compound, symmetry, theory, remark, result
hexagonal RbNaSm2O4, P6_3/mmc, HSE06, 4f levels left out, theoretical lowest direct bandgap 5.38 eV; theoretical band gap with SOC 5.32 eV
triclinic Cs2K3Li3BaMgNi2As4S4, P-1, r2SCANh, -, theoretical lowest direct bandgap 1.40 eV; theoretical band gap with SOC 1.32 eV; ρ 3.66 g cm⁻³; E_hull (compound itself excluded from the hull) 36 meV per atom
orthorhombic K2CuCl3, Pnma, HSE06, -, theoretical lowest direct bandgap 4.07 eV
monoclinic BeAl2SiO6, P2_1/c, HSE06, -, theoretical lowest direct bandgap 6.99 eV